formula & space group & theory & mixing energy relative to LaCo$_2$As$_2$ and LaCo$_2$Sb$_2$ in the I4/mmm structure [meV atom⁻¹] & Voigt-Reuss-Hill Poisson ratio ν$_{VRH}$ & longitudinal acoustic velocity (polycrystalline average) [km s⁻¹] & transverse sound velocity v$_t$ of the polycrystalline aggregate [km s⁻¹] & Debye temperature Θ$_D$ from the average sound velocity [K] \\
\hline
ordered LaCo$_2$Sb$_{0.5}$As$_{1.5}$ & No. 38 & DFT (PBEsol) & 9.756 & 0.269 & 4.913 & 2.762 & 353.4 \\